Computed values

V4Pt5Au (P4/mmm) by PET-OMAD-S (machine-learned potential) => C44 95.11 GPa, ν_H 0.306, polycrystalline longitudinal elastic wave velocity v_l 4.874 km/s, polycrystalline shear wave velocity 2.575 km/s, Debye temperature from elastic constants 353.9 K